Computed values

With transition-state theory on HSE06-D3(BJ)//r²SCAN+rVV10, we obtain for the reaction Mo(CO)6 → Mo(CO)5* + CO at a full inhibitor layer of acetylacetone (enol) (bound by Hacac + OH* → C5H7O2* + H2O; 3.6 per nm²) on non-crystalline Al2O3 with 7.2 surface OH groups per square nanometer (surface cell area 1.11 nm², p = 10 Pa) (remark: not checked against measurements; a surface atom is drawn up, over an unknown barrier; an unconfirmed saddle; one patch of a glass that a learned potential made; the slab has a lower form; with estimated vibrations) a log10 k_fwd (k_fwd in s⁻¹, adsorbed reactant) at 250 °C of -7.0. With transition-state theory on optB88-vdW//r²SCAN+rVV10, we obtain for the reaction [C4H7O2]* + MoO2Cl2 → Cl* + [C4H7O2]MoO2Cl at a full inhibitor layer of butanoic acid (bound by nPrCOOH + OH* → C4H7O2* + H2O; 3.4 per nm²) on non-crystalline SiO2 with 4.1 surface OH groups per square nanometer (surface cell area 1.45 nm², p = 10 Pa) (remark: not checked against measurements; one patch of a glass that a learned potential made; the slab has a lower form; with estimated vibrations) a log10 k_fwd (k_fwd in s⁻¹, adsorbed reactant) at 400 °C of -1.0. With transition-state theory on rev-vdW-DF2//r²SCAN+rVV10, we obtain for the reaction SiMe3(NHSiMe3) → hmds* + H* (by N-H scission, with the H going to the surface's N; SiMe3(NHSiMe3) = hexamethyldisilazane) on bare TiN(100) (1.16 nm² cell, gas at 10 Pa) (remark: this method missed its lab check on sticking probabilities; with estimated vibrations) a log10 k_fwd (k_fwd in s⁻¹, adsorbed reactant) at 250 °C of 3.4. Calculations on the reaction [C4H9S]* + Hf(MeCp)2Me2 → Me* + [C4H9S]Hf(MeCp)2Me (Hf(MeCp)2Me2 = dimethylbis(methylcyclopentadienyl)hafnium) at a full inhibitor layer of butanethiol (bound by BuSH + OH* → C4H9S* + H2O; 3.3 per nm²), less one molecule per cell, on amorphous HfO2 with 6.7 OH per nm² (1.19 nm² cell, gas at 10 Pa) with transition-state theory on optB88-vdW//r²SCAN+rVV10 (remark: not checked against measurements; one patch of a glass that a learned potential made; with estimated vibrations) yield a log10 k_fwd (k_fwd in s⁻¹, adsorbed reactant) at 250 °C of -1.7. Calculations on the reaction [C2H3O2]* + MoO2Cl2 → Cl* + [C2H3O2]MoO2Cl* at a full inhibitor layer of acetic acid (bound by AcOH + OH* → C2H3O2* + H2O; 4.1 per nm²), less one molecule per cell, on non-crystalline TiO2 with 4.1 surface OH groups per square nanometer (surface cell area 1.46 nm², p = 10 Pa) with transition-state theory on optB88-vdW//r²SCAN+rVV10 (remark: not checked against measurements; from a constrained structure, not a true saddle; one patch of a glass that a learned potential made; with estimated vibrations) yield a log10 k_fwd (k_fwd in s⁻¹, adsorbed reactant) at 400 °C of 8.3. Calculations on the reaction [C5H5N]* + Ru(tmm)(CO)3 → [C5H5N]Ru(tmm)(CO)2* + CO (Ru(tmm)(CO)3 = tricarbonyl(trimethylenemethane)ruthenium) at a full inhibitor layer of pyridine (bound by pyridine → pyridine*; 2.5 per nm²) on bare Ru(0001) (1.57 nm² cell, gas at 10 Pa) with transition-state theory on rev-vdW-DF2//r²SCAN+rVV10 (remark: not checked against measurements; an unconfirmed saddle; with estimated vibrations) yield a log10 k_fwd (k_fwd in s⁻¹, adsorbed reactant) at 250 °C of -3.8. Calculations on the reaction [C2H3O2]* + Ru(EtCp)2 → EtCp* + [C2H3O2]Ru(EtCp) (Ru(EtCp)2 = bis(ethylcyclopentadienyl)ruthenium) at a full inhibitor layer of acetic acid (bound by AcOH + NH2* → C2H3O2* + NH3; 4.3 per nm²), less one molecule per cell, on a-Si3N4 slab terminated by NH2 (4.3 nm⁻²) and NH (4.3 nm⁻²) (surface cell area 1.16 nm², p = 10 Pa) with transition-state theory on ωB97M-V//r²SCAN+rVV10 (remark: not checked against measurements; from a constrained structure, not a true saddle; its edge-sharing tetrahedra may be unusually reactive; one patch of a glass that a learned potential made; the slab has a lower form; with estimated vibrations) yield a log10 k_fwd (k_fwd in s⁻¹, adsorbed reactant) at 250 °C of -40.0. With transition-state theory on optB88-vdW//r²SCAN+rVV10, we obtain for the reaction HfCl4 → HfCl3* + Cl* at a full inhibitor layer of tris(dimethylamino)(methyl)silane (bound by SiMe(NMe2)3 → SiC5H15N2* + C2H6N*; 1.3 per nm²), less one molecule per cell, on bare W(110) surface (surface cell area 1.48 nm², p = 10 Pa) (remark: not checked against measurements; with estimated vibrations) a log10 k_fwd (k_fwd in s⁻¹, adsorbed reactant) at 250 °C of 8.8. With transition-state theory on optB88-vdW//r²SCAN+rVV10, we obtain for the reaction [C4H9S]* + Hf(NO3)4 → NO3* + [C4H9S]Hf(NO3)3 at a full inhibitor layer of butanethiol (bound by BuSH → C4H9S* + ½ H2; 6.1 per nm²) on bare Cu(111) surface (surface cell area 1.48 nm², p = 10 Pa) (remark: not checked against measurements; a surface atom is drawn up, over an unknown barrier; an inhibitor lifts off the surface, over an unknown barrier; from a constrained structure, not a true saddle; includes a rearrangement of the surface; the top may be a constrained point on the way into the layer; with estimated vibrations) a log10 k_fwd (k_fwd in s⁻¹, adsorbed reactant) at 250 °C of -10.9. With transition-state theory on optB88-vdW//r²SCAN+rVV10, we obtain for the reaction GaMe3 → GaMe2* + Me* (GaMe3 = trimethylgallium) at a full inhibitor layer of butanethiol (bound by BuSH → C4H9S* + ½ H2; 5.9 per nm²) on bare Mo(110) (1.54 nm² cell, gas at 10 Pa) (remark: not checked against measurements; a higher saddle may lie on the way; from a constrained structure, not a true saddle; the inhibitors move aside, over an unknown barrier; the top may be a constrained point on the way into the layer; with estimated vibrations) a log10 k_fwd (k_fwd in s⁻¹, adsorbed reactant) at 250 °C of -13.6. Calculations on the reaction [C2H3O2]H* + Hf(NMe2)4 → [C2H3O2]Hf(NMe2)3* + HNMe2 (Hf(NMe2)4 = tetrakis(dimethylamido)hafnium) at a full inhibitor layer of acetic acid (bound by AcOH + OH* → C2H3O2* + H2O; 3.9 per nm²), less one molecule per cell, on amorphous Ta2O5 with 4.7 OH per nm² (1.27 nm² cell, gas at 10 Pa) with transition-state theory on optB88-vdW//r²SCAN+rVV10 (remark: not checked against measurements; one patch of a glass that a learned potential made; the slab has a lower form; with estimated vibrations) yield a log10 k_fwd (k_fwd in s⁻¹, adsorbed reactant) at 250 °C of 10.0.